DFT-LDA run on InGaAl₄Sb₆ [No. 1], neutral Sb vacancy (site 5 of 6), 24-atom supercell, elemental reference states (remark: doubtful: it includes the strain energy of another functional's geometry) finished: E_f = 3.2 eV